Simulation summary

According to r2SCAN shifted to the HSE06 gap, AgLaO8S2 (P-1, #2) has a RI (long-wavelength limit) of 1.72, an optical permittivity ε_opt of 2.97, a real refractive index (589 nm) of 1.74, a Δn (long-wavelength limit) of 0.038, a birefringence at 589 nm of 0.040 and a Vd of 71.
According to r²SCAN, YSc3Ni8 (P3m1) has an absorptive part of the interband relative permittivity at 0.5 eV of 109, an absorptive part of the interband relative permittivity at 0.75 eV of 73, an absorptive part of the interband relative permittivity at 1 eV of 44, an absorptive part of the interband relative permittivity at 1.25 eV of 39, an absorptive part of the interband relative permittivity at 1.5 eV of 33 and an absorptive part of the interband relative permittivity at 2 eV of 25.
At the r²SCAN level, Ca2Ni4Sb3Zn (P-4m2, #115) shows a reflectivity for light of wavelength 450 nm of 38 %, a reflectivity for light of wavelength 550 nm of 50 %, a reflectivity for light of wavelength 633 nm of 54 % and a reflectivity for light of wavelength 650 nm of 54 %.
According to r²SCAN, La3MgY (C2/m, #12) has a μ_0M_s of 0.015 T and a spin polarization P at the Fermi energy of -5 %.
According to r²SCAN, AgAu2Ba8N (Cmmm, #65) has a wavelength at the reflectance minimum of 490 nm and a dip reflectance of 31 %.
According to r²SCAN, ordered Mg3In0.25Ga0.75 (P4/mmm, #123) has a plasma energy of 7.27 eV, a r.m.s. Fermi speed of 10.6 ×10⁵ m/s, a bulk resistivity × electron mean free path of 10.3 ×10⁻¹⁶ Ω m², a plasma frequency along the direction where it is lowest of 7.03 eV, a maximum plasma frequency of 7.38 eV and a product of resistivity and electron mean free path along the most favourable axis of 9.90 ×10⁻¹⁶ Ω m².
According to r²SCAN, Rh5Sb (Cmmm, #65) has a CIE L* of 85, a CIE a* of 1, a b* value of 2 and a CIE 1976 a,b chroma of 2.
At the r²SCAN level, MnRh4ZnGa2 (P4/mmm) shows an E_f of -0.68 eV per atom.
At the r²SCAN level, Ba6In3Mg (P21/m, #11) shows a number of electrons in occupied 5p states per Ba atom of 6.0, a normalized first moment of the occupied Ba 5p projected density of states about EF of -14.33 eV, a number of electrons in occupied 5s states per In atom of 1.7, a normalized first moment of the occupied In 5s projected density of states about EF of -4.89 eV, a number of electrons in occupied 5p states per In atom of 3.1 and a normalized first moment of the occupied In 5p projected density of states about EF of -0.86 eV.
According to r2SCAN+rVV10, Bi2CuSnSe5 (Cmc21) has a plasma energy of 1.83 eV, a r.m.s. Fermi speed of 3.43 ×10⁵ m/s, a bulk resistivity × electron mean free path of 52.5 ×10⁻¹⁶ Ω m², a plasma frequency along the direction where it is lowest of 1.67 eV, a maximum plasma frequency of 1.96 eV and a product of resistivity and electron mean free path along the most favourable axis of 47.9 ×10⁻¹⁶ Ω m².
According to r²SCAN, CaIn4La3 (P4/mmm, #123) has a plasma energy of 3.21 eV, a r.m.s. Fermi speed of 4.27 ×10⁵ m/s, a bulk resistivity × electron mean free path of 25.7 ×10⁻¹⁶ Ω m², a plasma frequency along the direction where it is lowest of 2.94 eV, a maximum plasma frequency of 3.33 eV and a product of resistivity and electron mean free path along the most favourable axis of 23.9 ×10⁻¹⁶ Ω m².
According to r2SCAN + SOC, O6Si2SrV (C2/c, #15) has a magneto-crystalline anisotropy energy density K_MCA of 0.032 MJ/m³ and a magneto-crystalline anisotropy energy E_MCA of 0.024 meV per magnetic atom.
According to r2SCAN+rVV10 shifted to the HSE06 gap, NdS4SmTl2 (P2/m, #10) (remark: 4f levels left out) has a calculated offset of the absorption onset above the band gap of 0.89 eV, an absorption threshold for vertical transitions at α = 10 μm⁻¹ of 3.81 eV, an α at 589 nm (direct transitions only) of 0.00 per μm and a theoretical maximum power conversion efficiency of a 0.5 μm thick solar cell from direct absorption of 3.1 %.
According to HSE06, Fe2MgO6Sn (R3, #146) has a calculated electronic band gap of 3.76 eV.
According to HSE06, CaO4Sc2 (Fd-3m, #227) has a calculated direct band gap of 5.80 eV and a calculated band gap with SOC of 5.57 eV.
According to r²SCAN, palmierite-type O8Sr3V2 has a first-order pressure coefficient of the electronic gap of 14.7 meV/GPa, a calculated band gap volume deformation potential of -1.29 eV, a calculated aV (lowest direct gap) of -1.18 eV and an incompressibility K of 87.6 GPa.
At the HSE06 level, C32H24N2O8Rh2 (C2/m, #12) shows a calculated electronic band gap of 2.88 eV.
At the r²SCAN level, AlAuNiTi (F-43m, #216) shows a calculated band gap with SOC of 0.00 eV.
According to r2SCAN+rVV10, Rb2SnBr6 (I4/m) has an average volume per atom of 33.0 Å3/atom.
At the r2SCAN + SOC level, Li2La2Sb2S (I4/mmm) shows an electronic band gap at the r2SCAN+SOC level of 0.00 eV.
At the r²SCAN level, Lu3Os (Pnma, #62) shows an average Bader volume of Lu of 20.2 Å3 and an average Bader volume of Os of 36.8 Å3.
According to r²SCAN, Mg3Pt12Sb (P4/mmm) has an average volume per atom of 15.5 Å3/atom.
At the r²SCAN level, BaCaCuF7 (P21/c, #14) shows a single-crystal elastic constant C44 of 29.9 GPa, a single-crystal elastic constant C55 of 22.8 GPa, a single-crystal elastic constant C66 of 31.5 GPa, a single-crystal elastic constant C15 of 7.9 GPa, a single-crystal elastic constant C25 of -5.6 GPa and a single-crystal elastic constant C35 of 1.5 GPa.
According to r²SCAN, AgPdF4 (C2/m) has a single-crystal elastic constant C44 of 21.2 GPa, a single-crystal elastic constant C55 of 3.9 GPa, a single-crystal elastic constant C66 of 1.8 GPa, a single-crystal elastic constant C15 of 3.2 GPa, a single-crystal elastic constant C25 of 0.3 GPa and a single-crystal elastic constant C35 of 0.2 GPa.
According to r²SCAN, Ag2La3Pd7 (R-3m, #166) has a CIE L* of 79, a CIE a* of 1, a b* value of 1 and a CIE 1976 a,b chroma of 2.
According to r²SCAN, CrMnRh2 (P4/mmm) has a Cr 3d partial density of states at the Fermi level per eV per Cr atom of 0.83, a Mn 3d partial density of states at the Fermi level per eV per Mn atom of 0.74 and a Rh 4d partial density of states at the Fermi level per eV per Rh atom of 0.97.
According to r2SCAN+rVV10, C2H4N8O6 (P-1) has a calculated direct band gap of 3.24 eV.
At the r2SCAN+rVV10 level, LaPu2S6Tl3 (C2/m, #12) shows a number of electrons in occupied 6d states per Pu atom of 2.0, a number of electrons in occupied 5f states per Pu atom of 5.3, a plutonium 5f band centre (filled states only, valence band top at zero) of -0.58 eV, a number of electrons in occupied 3p states per S atom of 4.6 and a sulfur 3p band centre (filled states only, valence band top at zero) of -2.75 eV.
At the r2SCAN + SOC level, K2SSe2Zr (C2/c, #15) shows a spin splitting of the valence band of 0.00 meV, a spin-splitting parameter α of the valence band of 0.00 eV Å, a conduction-band spin splitting of 0.00 meV and a coefficient α of the linear-in-k spin splitting in the conduction band of 0.00 eV Å.
According to r²SCAN, BaMg4Sn8 (I4/mmm) has a reflectivity for light of wavelength 450 nm of 73 %, a reflectivity for light of wavelength 550 nm of 74 %, a reflectivity for light of wavelength 633 nm of 74 % and a reflectivity for light of wavelength 650 nm of 74 %.
According to r2SCAN+rVV10, Tl2TeOF4 (Cmcm) has an E_hull of 12 meV per atom, a cohesion energy of 3.60 eV per atom, a D_calc of 7.16 g/cm^3 and a formation energy with SOC of -1.841 eV per atom.
At the r²SCAN level, Al3RhTi12 (P4/mmm, #123) shows a NN Ti–Al separation of 2.82 Å, a NN Ti–Rh separation of 2.82 Å and a nearest-neighbour spacing d(Ti–Ti) of 2.82 Å.